Simulation summary

HSE predicts that Ba on Hf's site next to interstitial Li in monoclinic HfO2 (space group P21/c) (charge 0, spin 1/2, about C1 symmetry, nucleus: Ba with 8 O at 2.37 to 3.21 Å, part of the defect, 4.41 Å from the atom with the most spin) (remark: this charge is never the stable one; the isotropic part lacks core polarization) has a principal ¹³⁷Ba hyperfine value (smallest in size) of 30.6 MHz, a principal ¹³⁷Ba hyperfine value (middle in size) of 30.9 MHz and a principal ¹³⁷Ba hyperfine value (largest in size) of 81.1 MHz.